Mn₃Be₂Ge₃ [Cmcm]
functional: r²SCAN
mean atomic volume: 13.5 Å3/atom

Cu₅AgAl₆Si₁₁P₂₀Se₄ [P1], NM calculation
functional: HSE
mean atomic volume: 19.3 Å3/atom